Calculations on the Al(Si)–In(Si) complex in diamond cubic Si (charge -1, spin 1/2, about C3v symmetry, nucleus: Si with 4 Si at 2.35 to 2.36 Å, 3.68 Å from the atom with the most spin, mean of 3 alike) with PBEsol on HSE06 geometries yield a local spin population from Voronoi analysis of 0.028 electrons.